Computed values

LaAlSiO (space group P6_3mc) | DFT (PBEsol) | effective mass of electrons 0.28 m₀
K2SrZn2Se3S (space group P-1) | r2SCANh | calculated Eg 2.89 eV
Zr2Si (dizirconium silicide) (space group I4/mmm) | DFT (r2SCAN) | DOS near EF (about ±0.2 eV) 0.578 states/eV per atom | energy per atom referenced to the I4/mcm structure 99.89 meV per atom
ZrNbSi2Sb2 (space group P4mm) | PET-OMAD-S (machine-learned potential) (remark: without LO-TO splitting) | maximum zone-center phonon frequency (no LO-TO splitting) 329 1/cm
CoNi5Cu4 (space group P4/mmm), uniaxial strain ε = -1.6% along [100] | CHGNet 0.3.0 (machine-learned potential) | volume 11.1 Å³ per atom
KSnAs (space group P63mc), -2% biaxial strain in the (10-10) plane | DFT (r2SCAN) | harmonic mean of the directional hole effective masses 0.350 m₀ | strain energy 4.912 meV per atom | mean biaxial stress (tension positive) -1.247 GPa
Ti2Nb2MoNi (space group P4mm) | DFT (PBEsol) | bulk modulus B0 177 GPa
YSc2Ge4 (space group Immm) | OFR2 | DOS near EF (about ±0.2 eV) 0.349 states/eV per atom
C10H10F6ClN2P (space group C2/m) | r2SCAN+D3(BJ) | volume 11.3 Å³ per atom
La2Cu2AlInGa4 (space group Pmm2) | DFT (r2SCAN) | volume 19.9 Å³ per atom
SrZrO3 (strontium zirconate) (space group R-3) | hybrid DFT (HSE06) | calculated Eg^dir 6.431 eV | shear modulus (VRH average) 53.41 GPa | VRH-averaged elastic modulus E 140.3 GPa | elastic stiffness constant C11 240.5 GPa | elastic stiffness constant C12 122.5 GPa | elastic stiffness constant C13 70.54 GPa; vs experiment: SrZrO3 (perovskite, Pnma): Young's modulus = 170 GPa
Ni3Tl2SeS (space group R3m) | MACE-MPA-0 (machine-learned potential) | elastic stiffness constant C44 19.55 GPa | VRH Poisson's ratio 0.273 | polycrystalline longitudinal sound velocity 2.518 km/s | vt (polycrystal) 1.407 km/s | Debye temperature ΘD from the average sound velocity 175.1 K